First-principles data

formula  symmetry  case  functional  remark  result
hexagonal WC  P-6m2  WC-type, uniaxial strain perpendicular to (0001), lateral lattice parameters fixed  r2SCAN  not checked against measurements; approximate; only a few wavevectors were tested  σ_true at first loss of stability (by phonon softening) 84.0 GPa; engineering strain at which the crystal first becomes unstable in tension 12.4 %
SiH₃Cl* → SiH₃* + Cl* on the Si-terminated Mo₃Si(110) surface with 3.0 CO/nm² preadsorbed  -  simulation cell of 1.35 nm² in the surface plane  optB88-vdW//rev-vdW-DF2  the same calculation in rev-vdW-DF2 missed its lab check on clean surfaces' barriers  activation barrier relative to the adsorbed reactant 0.26 eV; reverse activation barrier from the separately adsorbed products 0.20 eV; apparent activation barrier, referenced to the gas-phase reactant -1.14 eV; transition-state energy relative to that on the clean surface, both referenced to the gas phase 0.06 eV
bare Ge(100) p(2×2) surface with tilted dimers  -  O atom (bonded to C; O-C 1.16 Å) of intact adsorbed dicobalt hexacarbonyl tert-butylacetylene, surface coverage 0.78 nm⁻²  r2SCAN ΔSCF on r2SCAN+rVV10 geometries  not checked against measurements; partly dissociated, with a bond stretched by over 18%  core-level O 1s binding-energy shift (relative to O bonded to C in gaseous CCTBA) -2.46 eV; initial-state part of the O 1s shift (relative to O bonded to C in gaseous CCTBA) -0.65 eV; final-state (screening) part of the O 1s shift (relative to O bonded to C in gaseous CCTBA) -1.81 eV
α-GaN  -  Cd-on-Ga substitution next to a Sc-on-Ga substitution (Cd_Ga–Sc_Ga), charge 0, spin 1/2, about Cs symmetry, nucleus: Cd with 4 N at 2.14 to 2.28 Å, part of the defect, 2.28 Å from the atom with the most spin  PBEsol on HSE06 geometries  the isotropic part lacks core polarization  Fermi contact coupling constant of ¹¹¹Cd 132 MHz; axial part (A∥ − a_iso)/2 of the cadmium-111 hyperfine interaction -29.4 MHz
reaction Hf(N(CH3)2)4(NH2)* → Hf(HN(CH3)2)(N(CH3)2)3(NH)* on Hf/N-terminated HfN(100)  -  -  r2SCAN+rVV10//rev-vdW-DF2  this method puts whole depositions too far uphill  surface reaction energy ΔE, each adsorbate in its own cell 0.14 eV
interstitial H near the interface of amorphous La2O3 on amorphous SiO2  -  1.6 Å into the amorphous La2O3 from interface 1, bonded to 1 La + 1 O at charge +1, bonded to 3 La at charge -1  HISS  one site in one model; shallow levels aren't counted; its depth differs with its charge  q(EF = E_VBM), a-La₂O₃ 1 e; stable charge q with the Fermi energy at the amorphous La₂O₃ conduction-band edge -1 e
amorphous In-Ga-Zn oxide (In:Ga:Zn = 2:1:1)  -  In atom (bonded to 5 O; 3.57 Å from the defect) at an O vacancy with one H 2.6 Å away (charge -1; as H on metal; the missing O was bonded to 1 In, 1 Ga and 2 Zn; the metals nearest to the vacant site are Ga at 1.6 Å, In at 1.7 Å, Zn at 2.2 Å, Zn at 2.3 Å and Zn at 3.6 Å)  HSE06 on r2SCAN geometries  such values missed their lab check, which had only other elements; a learned potential made the glass; metals trap two of the electrons, and in HSE06 such forms are almost never as stable as charge +1; the sign means little, as η is near 1  ¹¹⁵In quadrupole coupling C_Q (eQV_zz/h) -297 MHz
OH-terminated α-cristobalite SiO₂(101) with 4.9 OH nm⁻² as single silanols  -  reaction O-SiHMe2* + NH3 → O-SiMe2(NH2)* + H2 (co-reactant's ligand exchange; following O-H* + SiH2Me2 → O-SiHMe2* + H2; the grafted Si is bonded to one O of the surface), periodic cell with a 1.63 nm² cross section  HSE06-D3(BJ)//r2SCAN+rVV10 with a ωB97M-V cluster correction  r2SCAN+rVV10 missed its lab check on barriers  activation energy from the adsorbed state 1.55 eV; ETS relative to the separated reactants 0.88 eV; Ea,rev (from adsorbed products) 1.81 eV
tetragonal HfSiO₄  I4₁/amd  Ti-on-Hf substitution next to a vacant Si site (Ti_Hf–Va_Si), ground-state configuration in each charge state  DD-r2SCAN  the supercell may bias an open shell's anisotropy; not checked against measurements  min eig(Pij), elastic dipole tensor, q = -1, EF − E_VBM = 0 (positive for expansion) -1.8 eV; middle eigenvalue of the elastic dipole tensor, charge state -1, EF at the valence band maximum (positive for lattice expansion) 4.0 eV; largest principal elastic dipole component, q = -1, Fermi level referenced to and set at the VBM (positive sign for lattice dilation) 7.8 eV
monoclinic BiSbTe₃  P2/m  Al interstitial (Alᵢ), chemically ordered alloy  HSE06  this charge state isn't settled  shortest Al–Te separation, defect charge +3 2.56 Å; shortest Al–Te separation, defect charge +1 2.63 Å
gaseous SiH2(vinyl)  -  name: dihydrido(vinyl)silicon  binary-encounter-Bethe (BEB) theory on G0W0 levels//ωB97X-D3(BJ)  not checked against measurements  Maxwell-averaged electron ionisation rate coefficient ⟨σv⟩ at Te = 2 eV 4.6e-16 m³/s; Maxwell-averaged electron ionisation rate coefficient ⟨σv⟩ at Te = 3 eV 3e-15 m³/s; Maxwell-averaged electron ionisation rate coefficient ⟨σv⟩ at Te = 5 eV 1.7e-14 m³/s; Maxwell-averaged electron ionisation rate coefficient ⟨σv⟩ at Te = 10 eV 7.7e-14 m³/s
gas-phase formation of WH₄(O) and SiH₃Cl from WH₃(O)Cl and SiH₄ via ligand exchange  -  -  transition-state theory with Eckart tunneling on PW6B95-D3(BJ)//ωB97X-D3(BJ)  not checked against measurements  log10 rate constant (cm3 molecule-1 s-1, 100 °C, high-P limit) -24.1; log10 rate constant (cm3 molecule-1 s-1, 200 °C, high-P limit) -21.4; log10 rate constant (cm3 molecule-1 s-1, 300 °C, high-P limit) -19.9; log10 rate constant (cm3 molecule-1 s-1, 400 °C, high-P limit) -18.9
the gas-phase ligand exchange MoH3Cl2 + SiH4 → MoH4Cl + SiH3Cl  -  -  r2SCAN-D4//ωB97X-D3(BJ)  not checked against measurements; the saddle lies below the separated products; a lower saddle may exist  Δ‡H at 298 K (doublet PES, referenced to separated reactants) 62.4 kJ/mol
amorphous InGaZnO4 with 6.9 OH per nm²  -  C atom (bonded to N and 3 C; C-N 1.47 Å, C-C 1.53 Å) of intact adsorbed SiH2(NHtBu)2, coverage 0.43 per nm²  PBEsol ΔSCF on r2SCAN+rVV10 geometries  its lab check passed, but had no case like this; one small patch, and a learned potential made the glass; the surface is metastable, as it has a lower form; a bond of the surface opens  binding energy Eb of the carbon 1s level with respect to the vacuum level of the surface without adsorbates (calibrated to one measured line) 290.64 eV
ordered Hf₀.₅Zr₀.₅O₂  Pc  Sr-on-Hf substitution next to a Ta-on-Hf substitution (Sr_Hf–Ta_Hf), polar orthorhombic phase, Hf and Zr in alternate (001) planes, charge 0, spin 1/2, about C1 symmetry, nucleus: O with 1 Hf at 2.08 Å, 1 O at 2.08 Å, 1 Zr at 2.10 Å and 1 Sr at 2.33 Å, with the most spin  HSE06  this charge is never the stable one  isotropic ¹⁷O HFCC -55.3 MHz; electron–nuclear dipolar coupling constant T for ¹⁷O (A∥ = A_iso + 2T) -96.5 MHz; CQ(¹⁷O) -10.0 MHz; η_EFG 0.38; net unpaired spin inside the atomic Voronoi polyhedron 0.597 electrons; Ns↑ − Ns↓ in the atom's PAW sphere 0.011 electrons
gas-phase reaction TiF₄ + HBr → TiBrF₃ + HF  -  -  CCSD(T)//ωB97X-D3(BJ)  the same calculation in ωB97M-V missed its lab check on transition metals' reaction enthalpies  reaction enthalpy ΔHr (298 K) 23.4 kJ/mol